Calculated properties

orthorhombic Ti5TaAlSnO (space group Pmn21) / DFT-PBEsol / formation energy: -0.8 eV/atom